First-principles data

| Compound | Method | Remark | Result |
|---|---|---|---|
| Gd3Si5–SiGe (100) interface | r2SCAN with HSE06 band edges | 4f levels left out | n-type Schottky barrier 0.364 eV; p-type Schottky barrier 0.670 eV |
| cuprite Cu2O (110) covered by orthorhombic LaInO3 (100), coincidence cell 2 | r2SCAN+rVV10 | - | interfacial work of separation 1.40 J/m^2; shortest film–substrate distance 1.79 angstrom; interfacial dipole -0.554 eV |